Calculated properties

compound & symmetry & method & remark & highest optical phonon frequency at Γ [cm^-1] \\
\hline
LiAg2Si & Fm-3m & HSE & without LO-TO splitting & 337 \\